DFT results

Q: What does r²SCAN+rVV10 give for Pb2NbSnO6 (P4/mmm) (at 12 GPa)?
A: The density of states at the Fermi level is 0.606 states/eV per atom.

Task: estimate the PBE result for Ti₂MoN₃ (P3̄m1, no. 164).
Answer: density of states within about 0.2 eV of the Fermi level 0.507 states/eV per atom

Q: What does PBE give for ordered In₀.₇₅Ga₀.₂₅P (Pm, no. 6)?
A: The hole mass (harmonic mean over directions) is 0.141 m_e.

Task: estimate the revPBE result for a sheet of ordered FeSe₀.₅Te₀.₅.
Answer: magnetic moment 0.92 μB per atom

Q: What does rev-vdW-DF2 give for ZrPtS₄ (P1̄, no. 2) (remark: doubtful: it includes the strain energy of another functional's geometry)?
A: The energy relative to the P2/m order is -37.17 meV/atom.

Task: estimate the revPBE result for TaZrSi2O8 (Amm2) (at 1.5 GPa) (remark: doubtful).
Answer: density of states within about 0.4 eV of the Fermi level 0.288 states/eV per atom

Q: What does PBE give for Na₂O (Pnma, no. 62) (+3% strain along the [100] axis, no transverse cell relaxation) (remark: doubtful)?
A: The hole mass (harmonic mean over directions) is 1.058 m_e.

Task: estimate the LDA (VWN) result for GdScSb₄ (Amm2, no. 38).
Answer: magnetic moment 1.14 μB per atom